Simulation summary

beta-AlNi, (110) facet, 10.0 Å film / DFT-PBE (remark: doubtful: the k-mesh, or the interpolation on it, may be too coarse) / electronic density of states near the Fermi level (within about 0.2 eV): 0.488 states/eV per atom
CoCuAs4 (P-1) / DFT-PBE / electronic density of states near the Fermi level (within about 0.2 eV): 0.274 states/eV per atom
Mn<sub>2</sub>P (P-62m) / DFT-PBEsol / electronic density of states near the Fermi level (within about 0.2 eV): 0.882 states/eV per atom / spin polarization around the Fermi energy: 40.03 % / largest atomic spin magnetic moment: 2.451 Bohr magnetons [experiment: ordered moment 1.68 μB (hexagonal, for Mn, 4.2 K, Mn II site)]
LaPd2Zn (P63/mmc), (10-10) surface, 11.4 Å film / DFT-PBEsol / electronic density of states near the Fermi level (within about 0.2 eV): 0.493 states/eV per atom
Fe (Fm-3m), (111) surface, 11.8 Å film / DFT-PBE (remark: doubtful) / electronic density of states near the Fermi level (within about 0.2 eV): 2.092 states/eV per atom
NiCoGeSi (P2<sub>1</sub>/m), (010) facet, 6.5 Å film / DFT-PBEsol / electronic density of states near the Fermi level (within about 0.2 eV): 0.725 states/eV per atom
Ti<sub>2</sub>CN (P4/mmm) / DFT-r2SCAN / electronic density of states near the Fermi level (within about 0.2 eV): 0.296 states/eV per atom / average band velocity magnitude at E<sub>F</sub>: 6.387 10⁵ m/s
B33 NiZr (Cmcm), (010) facet, 4.9 Å film / DFT-PBEsol / electronic density of states near the Fermi level (within about 0.2 eV): 1.035 states/eV per atom
Pt2Mo-type Ni<sub>2</sub>V (Immm), (110) facet, 10.2 Å film / DFT-PBEsol / electronic density of states near the Fermi level (within about 0.2 eV): 0.921 states/eV per atom
WHfO<sub>4</sub> (P4/mmm), (101) facet, 5.8 Å film / DFT-PBE / electronic density of states near the Fermi level (within about 0.2 eV): 0.680 states/eV per atom
MoW (Pmmm) / DFT-PBE / electronic density of states near the Fermi level (within about 0.2 eV): 0.529 states/eV per atom
4H-Ag, (0001) facet, 7.3 Å film / DFT (LDA) / electronic density of states near the Fermi level (within about 0.2 eV): 0.306 states/eV per atom